Crystal; Space group; System; Functional; Result
PdNi4; -; (110) film, about 8 Å thick ({210} on the underlying cubic axes), with Pt for the outermost Ni; MS-B86bl; computed band gap 0.00 eV
RuCo2Ni3Al6; I4mm; neutral Al vacancy (site 2 of 3), 24-atom cell, from the pure elements; PBEsol; formation energy 2.90 eV